α-quartz SiO2 in P3221, Ir on Si's site, charge -1, spin 1, about C2 symmetry, nucleus: Si with 4 O at 1.60 to 1.62 Å, 3.03 Å from the atom with the most spin, mean of 2 alike
functional: r²SCAN on HSE06 geometries
remark: the isotropic part lacks core polarization
isotropic ²⁹Si hyperfine coupling a: 3.71 MHz
axial ²⁹Si hyperfine coupling b (A∥ = a + 2b): -0.51 MHz

4H-carborundum, beryllium-for-silicon substitution adjacent to a vanadium-for-silicon substitution, 4H polytype, charge -2, spin 1/2, on the hexagonal site of Si and the quasi-cubic site of Si, about Cs symmetry, nucleus: Si with 4 C at 1.85 to 1.89 Å, 2.96 Å from the atom with the most spin, mean of 2 alike
functional: DD-PBE0 on HSE06 geometries
remark: the isotropic part lacks core polarization
isotropic ²⁹Si hyperfine coupling a: -28.8 MHz
axial ²⁹Si hyperfine coupling b (A∥ = a + 2b): -1.51 MHz

Si2N2O in Cmc21, Ni on Si's site, charge -2, spin 1, about C1 symmetry, nucleus: Si with 1 O at 1.64 Å and 3 N at 1.65 to 1.76 Å, 3.16 Å from the atom with the most spin
functional: PBEsol on HSE06 geometries
remark: the isotropic part lacks core polarization
isotropic ²⁹Si hyperfine coupling a: 2.71 MHz
axial ²⁹Si hyperfine coupling b (A∥ = a + 2b): 0.41 MHz

tetragonal HfSiO4 (hafnium orthosilicate) in I4_1/amd, silicon-on-hafnium antisite adjacent to an oxygen-site vacancy, charge +1, spin 1/2, about Cs symmetry, nucleus: Si with 3 O at 1.62 to 1.63 Å, with the most spin
functional: PBEsol on HSE06 geometries
remark: this charge is never the stable one; the isotropic part lacks core polarization
isotropic ²⁹Si hyperfine coupling a: -670 MHz
axial ²⁹Si hyperfine coupling b (A∥ = a + 2b): -44.8 MHz

diamond cubic Si in Fd-3m, Ga on Si's site next to Se on Si's site, charge 0, spin 1/2, about C3v symmetry, nucleus: Si with 3 Si at 2.34 Å and 1 Se at 2.49 Å, with the most spin, mean of 3 alike
functional: DD-PBE0 on HSE06 geometries
remark: probably depends on the cell's size; the isotropic part lacks core polarization
isotropic ²⁹Si hyperfine coupling a: -21.0 MHz
axial ²⁹Si hyperfine coupling b (A∥ = a + 2b): -11.0 MHz

β-trisilicon tetranitride, selenium-for-nitrogen substitution, charge -2, spin 1/2, on the N site with 3 Si at a mean 1.74 Å, about C1 symmetry, nucleus: Si with 4 N at 1.69 to 1.75 Å, 5.53 Å from the atom with the most spin
functional: r²SCAN on HSE06 geometries
remark: this charge is never the stable one; the isotropic part lacks core polarization
isotropic ²⁹Si hyperfine coupling a: -21.4 MHz
axial ²⁹Si hyperfine coupling b (A∥ = a + 2b): -1.10 MHz

zinc blende SiGe, rhenium-for-silicon substitution, an ordered alloy, charge 0, spin 1/2, about D2d symmetry, nucleus: Si with 4 Ge at 2.40 Å, 7.85 Å from the atom with the most spin, mean of 4 alike
functional: DD-PBE0 on HSE06 geometries
remark: the isotropic part lacks core polarization
isotropic ²⁹Si hyperfine coupling a: 1.48 MHz
axial ²⁹Si hyperfine coupling b (A∥ = a + 2b): 0.13 MHz